Simulation summary

CaYPd<sub>2</sub> (P4/mmm, no. 123) by PET-OMat-S (machine-learned potential) -> shear modulus (Hill average) 25.64 GPa, Young's modulus (Hill average) 67.29 GPa, elastic constant C11 101.0 GPa, elastic constant C12 44.38 GPa, elastic constant C13 37.76 GPa, elastic constant C33 96.47 GPa
B<sub>4</sub>P<sub>3</sub>Sb (Amm2, no. 38) by DFT (r2SCAN) -> density 4.061 g/cm³, mean distance to the nearest neighbour 1.993 Å, lattice constant a 3.332 Å, lattice constant b 6.684 Å, lattice constant c 9.471 Å, mean distance from the B site to its 4 nearest neighbours 2.048 Å
MnFePt<sub>2</sub> (I-4m2, no. 119) by PET-OMat-S (machine-learned potential) -> volume 14.4 Å³ per atom
Mn3Co4Ge (I4/mmm), -0.8% biaxial strain in the (100) plane by DFT (PBEsol) -> net moment 1.62 μB per atom
Al<sub>4</sub>SiO<sub>8</sub> (C2/m, no. 12) by N12 (remark: doubtful: it includes the strain energy of another functional's geometry) -> energy of formation -2.95 eV per atom
TiNb<sub>2</sub>Mn<sub>3</sub> (P4/mmm, no. 123), +1% uniaxial strain along [100], other dimensions held by DFT (PBEsol) -> density of states within about 0.2 eV of the Fermi level 0.718 states/eV per atom, spin polarisation near the Fermi level -13.33 %, largest spin moment on one atom 0.170 μB, energy relative to the unstrained cell 1.669 meV/atom, uniaxial stress, positive in tension 4.026 GPa
Br$_6$Fr$_2$KY (Fm$\bar{3}$m, No. 225) by DFT (PBEsol) -> Poisson's ratio (Hill average) 0.356
AgNi<sub>2</sub>VS<sub>4</sub> (P-42m, no. 111), +2.4% uniaxial strain along [110] by MACE-MPA-0 (machine-learned potential) -> lowest optical phonon at the zone centre (negative if imaginary) 45.95 cm⁻¹
BiSb<sub>3</sub>S<sub>4</sub>TeSe (Cm, no. 8) by DFT (LDA) (remark: doubtful: it includes the strain energy of another functional's geometry) -> energy of mixing from BiSb3S4Te2 and BiSb3S4Se2 in the Cm structure 2.034 meV/atom
Sr<sub>2</sub>HfZrP<sub>4</sub> (P2/m, no. 10) by hybrid DFT (HSE06) -> density of states within about 0.2 eV of the Fermi level 0.059 states/eV per atom
InGa<sub>3</sub>Sb<sub>3</sub>As (Pmm2, no. 25) by DFT (r2SCAN) -> mean distance from Sb to its 4 nearest neighbours 2.701 Å
MnScAlS<sub>2</sub>Se<sub>2</sub> (P1, no. 1) by DFT (LDA) -> mean electron mass 1.08 electron masses
Ba<sub>3</sub>SrZn<sub>2</sub>P<sub>2</sub>Sb<sub>2</sub> (Pm, no. 6) by PET-OMat-S (machine-learned potential) -> lowest optical phonon at the zone centre (negative if imaginary) 40.97 cm⁻¹
Ti2GeN (P63/mmc) by SevenNet-l3i5 (machine-learned potential) -> elastic constant C44 64.96 GPa, Poisson's ratio (Hill average) 0.304, longitudinal speed of sound in a polycrystal 6.636 km/s, transverse speed of sound in a polycrystal 3.518 km/s, elastic Debye temperature 498.8 K
LaLiSTe (R-3m, no. 166) by PET-OMat-S (machine-learned potential) -> energy of formation -1.68 eV per atom
La2Rh (Fm-3m) by WC+SOC -> density of states within about 0.2 eV of the Fermi level 1.050 states/eV per atom, mean Fermi velocity 4.108 10⁵ m/s
InAlSe3 (Cc) by DFT (PBEsol) -> elastic Debye temperature 204.6 K
Zn2HgAsI3 (Pm), +0.8% biaxial strain in the (010) plane by DFT (PBEsol) -> computed band gap 0.66 eV
ReMoSSe3 (P3m1) by r²SCAN+D3(BJ) -> energy of formation -0.51 eV per atom
GaAl<sub>3</sub>N<sub>3</sub>Sb (P3m1, no. 156) by LAK -> density of states within about 0.2 eV of the Fermi level 0.123 states/eV per atom
Mg<sub>2</sub>CdHgZn<sub>2</sub>Te<sub>6</sub> (P2, no. 3), -2.4% biaxial strain in the (001) plane by TPSSh -> computed band gap 1.00 eV
HfPt<sub>2</sub>Au (P4/mmm, no. 123) by DFT (LDA) -> density of states within about 0.2 eV of the Fermi level 1.050 states/eV per atom, mean Fermi velocity 2.160 10⁵ m/s
Hf2S (P-3m1) by DFT (PBEsol) -> volume 18.8 Å³ per atom
LaGe<sub>2</sub>NbO<sub>8</sub> (I-4, no. 82) by hybrid DFT (HSE06) -> computed band gap 4.21 eV
TiMn<sub>2</sub>O<sub>6</sub> (P-31m, no. 162) by PBEsol+SOC (remark: not the ground state) -> hole mass (harmonic mean over directions) 1.200 m_e, largest spin moment on one atom 2.623 μB, largest orbital moment on one atom, in size 0.020 μB
BaB2SiTe6 (P1) by HLE17 (remark: doubtful) -> hole mass (harmonic mean over directions) 0.608 m_e
Zr<sub>2</sub>AgAl (P4/mmm, no. 123) by DFT (r2SCAN) -> lattice constant a 3.055 Å, lattice constant c 8.294 Å, density 6.806 g/cm³, mean distance to the nearest neighbour 2.978 Å
YIn<sub>2</sub>BiSeS<sub>3</sub> (Pm, no. 6) by DFT (r2SCAN) (remark: doubtful) -> static permittivity 39.0
PdSe<sub>2</sub>Br<sub>2</sub>Cl<sub>4</sub> (P-1, no. 2), at 6 GPa by HISS+SOC (remark: doubtful: the cells may differ in a second way, such as a distortion that only some of them made, so their differences needn't come from the stated change) -> computed smallest direct gap 2.860 eV
Ta<sub>2</sub>Tl (I4/mmm, no. 139) by DFT (r2SCAN) -> energy of formation 0.34 eV per atom
ordered Rb<sub>2</sub>Se<sub>0.5</sub>Te<sub>0.5</sub> (R-3m, no. 166), -3.6% biaxial strain in the (11-20) plane by evGW0@r²SCAN -> computed band gap 3.66 eV
In5PAs2Sb2 (C2/m), +4.5% shear strain between [001] and [010] by DFT (PBEsol) (remark: without LO-TO splitting) -> top optical phonon 228 cm⁻¹